Simulation summary

Within PBEsol ΔSCF on r²SCAN geometries, an aluminum–fluorine defect pair (Al_{Si}–F_{i}) in Si-I (charge 0, atom: Al with 1 F at 1.79 Å and 3 Si at 2.39 Å, part of the defect) (remark: such values missed their lab check, which had only other elements; one k-point can split like atoms by about 0.3 eV) is found to have an Al 2p binding energy minus that of aluminum substituting for silicon in charge state -1 of 1.20 eV. Within HSE06 ΔSCF, an Al atom (bonded to 3 O at 1.79 to 1.84 Å and 1 Al at 2.62 Å; 1.5 Å from the defect's centre; 4.7 Å into the amorphous Al2O3 from the interface) at an O vacancy (charge 0; 5.2 Å into the amorphous Al2O3 from the interface) in a stack of amorphous Al2O3 with an amorphous ZrO2 overlayer (remark: atoms' shifts narrowly missed their lab check; one small model of the interface; the frozen core made Al's shifts 12% off in test molecules) is found to have an Al 2p binding energy shift with respect to the same atom without the defect of -1.14 eV. A vacancy on the nitrogen sublattice (V_{N}) in wurtzite AlN (charge +1, atom: Al with 3 N at 1.87 to 1.88 Å, 1.9 Å from the defect) was studied in r²SCAN ΔSCF (remark: such values missed their lab check, which had only other elements), where its ΔEB(Al 2p) relative to the perfect crystal equals 0.70 eV, its initial-state contribution to the Al 2p core-level shift relative to the perfect crystal equals 1.10 eV and its final-state relaxation contribution to the Al 2p BE shift from the perfect-lattice value equals -0.40 eV. A native aluminum interstitial (Al_{i}) in sapphire (Al2O3) (charge +1, atom: Al with 3 O at 1.79 to 1.80 Å and 1 Al at 2.18 Å, bonded to the defect's own Al) was studied in PBEsol ΔSCF on r²SCAN geometries (remark: such values missed their lab check, which had only other elements), where its ΔEB(Al 2p) relative to the perfect crystal equals -2.22 eV. Within PBEsol ΔSCF on HSE06 geometries, an Al atom (bonded to 5 O at 1.80 to 1.96 Å; 0.1 Å into the amorphous Al2O3 from the interface) in a stack of amorphous InGaZnO4 with an amorphous Al2O3 overlayer (remark: atoms' shifts narrowly missed their lab check; one small model of the interface; the frozen core made Al's shifts 12% off in test molecules) is found to have an Al 2p BE shift (reference: mean peak position inside the amorphous Al2O3 film) of 0.15 eV, an initial-state (IS) term of the Al 2p core-level shift (CLS) with the mean line inside the amorphous Al2O3 taken as zero of 0.35 eV and a ΔBE(Al 2p) from final-state screening (vs. a-Al2O3 interior average) of -0.20 eV. Within r²SCAN ΔSCF, an aluminum–hydrogen defect pair (Al_{Hf}–H_{i}) in monoclinic HfO2 (P2_1/c) (charge 0, atom: Al with 6 O at 1.87 to 2.18 Å, part of the defect) (remark: such values missed their lab check, which had only other elements) is found to have an Al 2p binding energy minus that of aluminum substituting for hafnium in charge state -1 of 0.23 eV, an Al 2p initial-state CLS vs. Al_Hf (q = -1) of 0.21 eV and a final-state relaxation contribution to the Al 2p BE shift (reference: Al on the Hf sublattice at charge -1) of 0.02 eV. Within PBEsol ΔSCF on HSE06 geometries, an Al atom (bonded to 3 O at 1.69 to 1.72 Å; 2.1 Å from the defect's centre; 4.6 Å into the amorphous Al2O3 from the interface at the Ga face (0001) of Al0.25Ga0.75N) at an O vacancy (charge +2; 4.8 Å into the amorphous Al2O3 from the interface at the Ga face (0001) of Al0.25Ga0.75N) in a stack of Al0.25Ga0.75N(0001) with an overlayer of Al2O3 (remark: atoms' shifts narrowly missed their lab check; one small model of the interface; the glass has partly ordered; includes a wider rearrangement of the stack; the frozen core made Al's shifts 12% off in test molecules) is found to have an Al 2p binding energy shift with respect to the same atom without the defect of 1.63 eV, an Al 2p chemical shift due to initial-state effects, relative to the same atom in the defect-free system of 1.71 eV and a final-state contribution to the Al 2p core-level shift relative to the same atom without the defect of -0.08 eV. Within PBEsol ΔSCF on HSE06 geometries, an Al atom (bonded to 5 O at 1.81 to 1.98 Å; 5.6 Å into the amorphous Al2O3 from the interface) in a stack of amorphous HfO2 on amorphous Al2O3 (remark: atoms' shifts narrowly missed their lab check; one small model of the interface; the frozen core made Al's shifts 12% off in test molecules) is found to have an Al 2p BE shift (reference: mean peak position inside the amorphous Al2O3 film) of -0.14 eV, an initial-state (IS) term of the Al 2p core-level shift (CLS) with the mean line inside the amorphous Al2O3 taken as zero of -0.08 eV and a ΔBE(Al 2p) from final-state screening (vs. a-Al2O3 interior average) of -0.06 eV. An Al atom (bonded to 5 O at 1.76 to 1.97 Å; 1.9 Å from the defect's centre; 2.1 Å into the amorphous Al2O3 from the interface) at an O vacancy (charge 0; 0.2 Å into the amorphous Al2O3 from the interface) in a stack of (001)Si/Al2O3 structure was studied in PBEsol ΔSCF on HSE06 geometries (remark: atoms' shifts narrowly missed their lab check; one small model of the interface; includes a wider rearrangement of the stack; the frozen core made Al's shifts 12% off in test molecules), where its Al 2p XPS peak shift toward higher binding energy from the average position inside the amorphous Al2O3 before the defect is introduced equals -0.30 eV, its Al 2p ΔBE (initial-state part, ref. mean BE inside a-Al2O3 without the defect) equals 0.09 eV and its final-state term in ΔEB(Al 2p), taking the interior mean of the defect-free amorphous Al2O3 as zero equals -0.39 eV. Within PBEsol ΔSCF on HSE06 geometries, an Al atom (bonded to 5 O at 1.74 to 2.13 Å; 3.5 Å from the defect's centre; 5.2 Å into the amorphous Al2O3 from the interface) at an O vacancy (charge +2; 5.8 Å into the amorphous Al2O3 from the interface) in a stack of Al2O3/In0.5Ga0.5As(001) stack (cation-terminated substrate) (remark: atoms' shifts narrowly missed their lab check; one small model of the interface; the alloy is an ordered stand-in; atoms move off their sites; the frozen core made Al's shifts 12% off in test molecules) is found to have an Al 2p binding energy shift with respect to the same atom without the defect of 0.63 eV, an Al 2p chemical shift due to initial-state effects, relative to the same atom in the defect-free system of 0.74 eV and a final-state contribution to the Al 2p core-level shift relative to the same atom without the defect of -0.11 eV. An Al atom (bonded to 5 O at 1.78 to 1.98 Å; 5.5 Å into the amorphous Al2O3 from the interface) in a stack of Al2O3 on gallium-terminated (001) GaSb was studied in HSE06 ΔSCF (remark: atoms' shifts narrowly missed their lab check; one small model of the interface; the frozen core made Al's shifts 12% off in test molecules), where its Al 2p BE shift (reference: mean peak position inside the amorphous Al2O3 film) equals 0.63 eV. Within r²SCAN ΔSCF, a vacancy–hydrogen defect pair (V_{La}–H_{i}) in rhombohedral AlLaO3 (charge -2, atom: Al with 6 O at 1.87 to 1.94 Å, 3.2 Å from the defect) (remark: such values missed their lab check, which had only other elements) is found to have a ΔEB(Al 2p) relative to the perfect crystal of -0.23 eV, an initial-state contribution to the Al 2p core-level shift relative to the perfect crystal of -0.24 eV and a final-state relaxation contribution to the Al 2p BE shift from the perfect-lattice value of 0.01 eV. An Al atom (bonded to 3 O at 1.80 to 1.88 Å and 1 C at 1.99 Å; 3.1 Å from the defect's centre; 0.9 Å into the amorphous Al2O3 from the interface at the C face (000-1) of 4H-SiC) at a C dangling bond (backed by three Si) (charge 0; spin moment 1 μB; 1.1 Å into the 4H-SiC from the interface at the C face (000-1) of 4H-SiC) in a stack of Al2O3 on 4H-SiC(0001) was studied in PBEsol ΔSCF on HSE06 geometries (remark: atoms' shifts narrowly missed their lab check; one small model of the interface; the mean of any spin-split line; the frozen core made Al's shifts 12% off in test molecules), where its Al 2p binding energy shift with respect to the same atom without the defect equals -0.09 eV. Within r²SCAN ΔSCF, an aluminum–hydrogen defect pair (Al_{Zr}–H_{i}) in monoclinic O2Zr (charge -2, atom: Al with 5 O at 1.86 to 2.04 Å, part of the defect) (remark: such values missed their lab check, which had only other elements) is found to have an Al 2p binding energy minus that of aluminum substituting for zirconium in charge state -1 of -0.49 eV, an Al 2p initial-state CLS vs. Al_Zr (q = -1) of -0.49 eV and a final-state relaxation contribution to the Al 2p BE shift (reference: Al on the Zr sublattice at charge -1) of 0.00 eV. An aluminum–aluminum defect pair (Al_{Ga}–Al_{Ga}) in InGaZnO4 (indium gallium zinc oxide) (P2/m) (Ga and Zn ordered in rows, charge 0, atom: Al with 5 O at 1.81 to 2.07 Å, part of the defect) was studied in PBEsol ΔSCF on r²SCAN geometries (remark: such values missed their lab check, which had only other elements), where its Al 2p binding energy minus that of aluminum substituting for gallium in charge state 0 equals 0.04 eV. Within PBEsol ΔSCF on HSE06 geometries, an Al atom (bonded to 4 O at 1.69 to 1.82 Å; 1.2 Å into the amorphous Al2O3 from the interface) in a stack of amorphous Si3N4 with an amorphous Al2O3 overlayer (remark: atoms' shifts narrowly missed their lab check; one small model of the interface; the frozen core made Al's shifts 12% off in test molecules) is found to have an Al 2p BE shift (reference: mean peak position inside the amorphous Al2O3 film) of -0.90 eV, an initial-state (IS) term of the Al 2p core-level shift (CLS) with the mean line inside the amorphous Al2O3 taken as zero of -0.95 eV and a ΔBE(Al 2p) from final-state screening (vs. a-Al2O3 interior average) of 0.05 eV. An aluminum–carbon defect pair (Al_{Zr}–C_{O}) in HfZrO4 (hafnium zirconium oxide) (Pc) (polar orthorhombic phase, Hf and Zr in alternate (001) planes, charge +3, on the O site with 2 Zr at 2.04 to 2.16 Å and 1 Hf at 2.13 Å, atom: Al with 5 O at 1.80 to 2.33 Å, 1 C at 1.96 Å, 1 Hf at 2.89 Å and 1 Zr at 2.89 Å, part of the defect) was studied in HSE06 ΔSCF on r²SCAN geometries (remark: such values missed their lab check, which had only other elements), where its Al 2p binding energy minus that of aluminum substituting for hafnium in charge state -1 equals -0.33 eV. An Al atom (bonded to 5 O at 1.70 to 2.14 Å; 0.1 Å into the amorphous Al2O3 from the interface) in a stack of amorphous SiO2 with an amorphous Al2O3 overlayer was studied in PBEsol ΔSCF on HSE06 geometries (remark: atoms' shifts narrowly missed their lab check; one small model of the interface; the frozen core made Al's shifts 12% off in test molecules), where its Al 2p BE shift (reference: mean peak position inside the amorphous Al2O3 film) equals 0.33 eV, its initial-state (IS) term of the Al 2p core-level shift (CLS) with the mean line inside the amorphous Al2O3 taken as zero equals 0.23 eV and its ΔBE(Al 2p) from final-state screening (vs. a-Al2O3 interior average) equals 0.10 eV. Within LAK ΔSCF on r²SCAN geometries, an Al atom (bonded to 4 O at 1.77 to 1.79 Å; 3.2 Å into the amorphous Al2O3 from the electrode's outer plane) in a stack of Mo(110)/a-Al2O3/Mo(110) MIM structure with 6.2 added oxygen atoms per nm² (remark: atoms' shifts narrowly missed their lab check; one small model of the interface; the stack has a lower, rebuilt form; the shift's zero is unsure by a few tenths of an eV; the frozen core made Al's shifts 12% off in test molecules) is found to have an Al 2p XPS chemical shift referenced to the average binding energy of amorphous Al2O3 sites 3 to 5.5 Å from the metal of 0.06 eV. An Al atom (bonded to 5 O at 1.94 to 2.08 Å and 1 N at 2.04 Å; 2.3 Å into the amorphous Al2O3 from the electrode's outer plane) in a stack of amorphous Al2O3 between TiN(001) electrodes was studied in LAK ΔSCF on r²SCAN geometries (remark: atoms' shifts narrowly missed their lab check; one small model of the interface; the stack has a lower, rebuilt form; the shift's zero is unsure by a few tenths of an eV; the frozen core made Al's shifts 12% off in test molecules), where its Al 2p XPS chemical shift referenced to the average binding energy of amorphous Al2O3 sites 3 to 5.5 Å from the metal equals 0.06 eV. An Al atom (bonded to 6 O at 1.86 to 2.07 Å; 4.0 Å into the amorphous Al2O3 from the interface) in a stack of amorphous Al2O3 on amorphous InGa3Zn2O8 was studied in r²SCAN ΔSCF on HSE06 geometries (remark: atoms' shifts narrowly missed their lab check; one small model of the interface; the frozen core made Al's shifts 12% off in test molecules), where its Al 2p BE shift (reference: mean peak position inside the amorphous Al2O3 film) equals 0.09 eV. Hydrogen at an interstitial site (H_{i}) in zinc blende AlAs (charge +1, atom: Al with 1 H at 1.84 Å and 3 As at 2.40 Å, 1.8 Å from the defect) was studied in HSE06 ΔSCF on r²SCAN geometries (remark: such values missed their lab check, which had only other elements), where its ΔEB(Al 2p) relative to the perfect crystal equals 0.87 eV. An aluminum–hydrogen defect pair (Al_{Ge}–H_{i}) in Ge-I (at the measured lattice, charge 0, atom: Al with 1 H at 1.69 Å and 3 Ge at 2.41 to 2.43 Å, part of the defect) was studied in r²SCAN ΔSCF (remark: such values missed their lab check, which had only other elements; one k-point can split like atoms by about 0.3 eV), where its Al 2p binding energy minus that of aluminum substituting for germanium in charge state -1 equals 0.78 eV, its Al 2p initial-state CLS vs. Al_Ge (q = -1) equals 0.69 eV and its final-state relaxation contribution to the Al 2p BE shift (reference: Al on the Ge sublattice at charge -1) equals 0.09 eV. An Al atom (bonded to 5 O at 1.82 to 2.06 Å; 2.3 Å from the defect's centre; 5.5 Å into the amorphous Al2O3 from the interface) at an O vacancy (charge +2; 4.2 Å into the amorphous Al2O3 from the interface) in a stack of amorphous In3GaZn2O8 with an amorphous Al2O3 overlayer was studied in HSE06 ΔSCF (remark: atoms' shifts narrowly missed their lab check; one small model of the interface; includes a wider rearrangement of the stack; the frozen core made Al's shifts 12% off in test molecules), where its Al 2p XPS peak shift toward higher binding energy from the average position inside the amorphous Al2O3 before the defect is introduced equals 0.95 eV. An aluminum–arsenic defect pair (Al_{Si}–As_{Si}) in alpha-quartz O2Si (P3_221) (charge 0, atom: Al with 4 O at 1.71 to 1.81 Å, part of the defect) was studied in PBEsol ΔSCF on r²SCAN geometries (remark: such values missed their lab check, which had only other elements), where its Al 2p binding energy minus that of aluminum substituting for silicon in charge state -1 equals 1.27 eV.